{"compound": "gaseous MgHCl", "system": "name: chlorohydridomagnesium", "method": "binary-encounter-Bethe (BEB) theory on Hartree-Fock orbitals with an ωB97M-V threshold", "remark": "not checked against measurements", "σ_ion (total, electron impact, 100 eV) [Å²]": 6.02, "σ_ion (total, electron impact, 200 eV) [Å²]": 4.43, "σ_ion (total, electron impact, 500 eV) [Å²]": 2.45, "σ_ion (total, electron impact, 1000 eV) [Å²]": 1.45}
{"compound": "decomposition of surface-bound SiHOC(CH3)(CHC(CH3)(O)) to adsorbed acetylacetonate and adsorbed SiH on molybdenum (111)", "system": "acac: acetylacetonate", "method": "RPBE//rev-vdW-DF2", "remark": "not checked against measurements", "reaction energy at infinite separation of the adsorbed species [eV]": -0.54}
{"compound": "HNEtMe adsorbed on α-cristobalite SiO2(101) with 2.4 OSiMe3 and 2.4 OH per nm²", "system": "molecular adsorption, coverage 0.61 nm⁻²", "method": "HSE06-D3//r²SCAN+rVV10", "remark": "not checked against measurements; distant slab atoms move, so it may depend on the cell's size; one of several forms of this termination", "binding energy to the surface (negative if bound) [eV]": -0.71}
{"compound": "indium gallium zinc oxide (InGaZnO4)", "space_group": "P2/m", "system": "v_{Zn}-v_{O}, Ga and Zn ordered in rows, charge +1, spin 1/2, on the O site with 2 Ga and 2 Zn at a mean 1.99 Å, about C1 symmetry, nucleus: O with 2 Ga at 1.84 Å and 1 Zn at 2.20 Å, 3.01 Å from the atom with the most spin", "method": "HSE06", "integrated p spin density inside the atomic PAW sphere [electrons]": 0.040}
{"compound": "clean (0001) surface of ruthenium", "system": "reaction Hf(OiPr)4 → C12H27HfO4* + H* (by C-H scission; Hf(OiPr)4 = tetraisopropoxohafnium) at a full inhibitor layer of butanethiol (bound by BuSH → C4H9S* + ½ H2; 5.7 per nm²), less one molecule per cell,, 1.57 nm² periodic slab model", "method": "r²SCAN+rVV10", "remark": "not checked against measurements; an unconfirmed saddle", "apparent barrier (transition state vs. separated reactants) [eV]": 0.15, "Ea from the adsorbed state [eV]": 1.19, "shift of the transition-state energy by the inhibitor, inhibited less uninhibited surface, each at its best site [eV]": 2.95}
{"compound": "hydroxylated α-Al2O3(0001) surface with 15.3 bridging OH groups per nm²", "system": "band of the antisymmetric deformation of CH3 bonded to Si (6 modes per cell) at the reacting site after the step O-H* + SiMe3Cl → O-SiMe3* + HCl, slab model with a cell area of 1.4 nm²", "method": "HSE06-D3(BJ)", "remark": "not checked against measurements; the product may have lower forms", "infrared intensity per cell for polarization perpendicular to the surface [km/mol]": 9.1}
{"compound": "O diffusion toward the bulk at the Al-terminated RuAl(100) surface", "system": "O coverage 1.4 atoms/nm², from the most stable surface site to the most stable subsurface site up to 2.15 Å deep", "method": "rev-vdW-DF2", "remark": "not checked against measurements", "overall energy barrier without zero-point correction [eV]": 3.94, "zero-point energy correction to the barrier [eV]": -0.01, "pre-exponential factor k0 of the rate coefficient at 300 °C [s⁻¹]": 1.9e+12}
{"compound": "fully oxygen-covered TiN(111), with the O adatoms extending the N sublattice and a third of them carrying H", "system": "F atom (in C4HF5, which has no bond to the surface; bonded to C; F-C 1.32 Å; one of 4 alike) of reacted hexafluorobutadiene (split into C4HF5 (with H from the slab, with no bond to the surface) and HF (with H from the slab, with no bond to the surface)), adsorption density 1.08 nm⁻²", "method": "r²SCAN on r²SCAN+rVV10 geometries", "remark": "an idealized termination; other products may be lower", "F Bader charge (ground state) [e]": -0.67, "F Bader charge (core-hole state, incl. hole charge) [e]": 0.06, "gain in QTAIM electron population of the adsorbate due to the core hole (exaggerates the charge transfer)": 0.31, "initial-state F 1s CLS range over like atoms (max − min) [eV]": 0.56}